{"formula": "ScRhB₂", "sg": "Pnma", "case": "(111)-oriented surface", "xc": "r2SCAN", "work function [eV]": 3.94}
{"formula": "(H3O)2(N2O5)(NO3)2", "sg": "C2", "xc": "HSE06", "calculated band gap [eV]": 5.15}
{"formula": "Ti₉GeS₁₆", "sg": "P3̄m1", "xc": "r2SCAN", "volume [Å³ per atom]": 19.2}
{"formula": "Fe₂NiGa", "sg": "F4̄3m", "xc": "r2SCAN", "density [g/cm³]": 8.52, "cohesive energy [eV/atom]": 4.39, "states at Fermi level [per eV per atom]": 0.412}
{"formula": "CsMg6(BF4)F12", "sg": "C2/m", "xc": "r2SCAN", "shear modulus [GPa]": 19, "Young's modulus [GPa]": 49}
{"formula": "GeSi₂Te₄SeS", "sg": "I2₁2₁2₁", "xc": "HSE06", "calculated band gap [eV]": 1.69}
{"formula": "Cu₂Ge₂Te₃", "sg": "R3̄m", "case": "(0001)-oriented surface", "xc": "r2SCAN", "surface energy [J/m²]": 0.15}
{"formula": "CuGaSiSe₄", "sg": "I4̄", "xc": "HSE06", "calculated least direct gap [eV]": 1.78, "calculated band gap with spin-orbit coupling [eV]": 1.66, "density [g/cm³]": 4.93, "energy above competing phases [meV/atom]": 45, "measured": "CuGaSiSe4 (tetragonal): density 4.71 g/cm³ (calculated from X-ray cell)"}
{"formula": "ordered K₀.₅Li₀.₅CuSi₂O₅F", "sg": "P1̄", "xc": "r²SCAN+U", "shear modulus [GPa]": 30, "Young's modulus [GPa]": 80}
{"formula": "KCuZnTe₂", "sg": "I4̄m2", "case": "(105)-oriented surface", "xc": "r2SCAN", "surface energy [J/m²]": 0.22}
{"formula": "Cu₅MnSe₄", "sg": "Imma", "case": "(110)-oriented surface", "xc": "r2SCAN", "work function [eV]": 5.19}
{"formula": "Ag2MgSiS4", "sg": "I-4", "xc": "HSE06 with spin-orbit coupling where it matters, at 300 K", "density-of-states mass of the holes in HSE06 [mₑ]": 2.59}
{"formula": "Bi₃HfGe₅BO₁₈", "sg": "P1", "xc": "r²SCANh", "volume [Å³ per atom]": 13.7}
{"formula": "Ag₂Nb₂O₇", "sg": "R3m", "xc": "r2SCAN", "formation energy [eV per atom]": -1.82}
{"formula": "HoBeSi", "sg": "I4₁md", "xc": "r2SCAN", "remark": "4f levels left out", "calculated band gap [eV]": 0.00}
{"formula": "germanium(II) sulfide", "sg": "Pnma", "xc": "r²SCAN+rVV10", "density [g/cm³]": 4.08, "energy above competing phases [meV/atom]": 28, "cohesive energy [eV/atom]": 3.84, "measured": "GeS (amorphous): density 3.31 g/cm³ (red-brown form, specific gravity)"}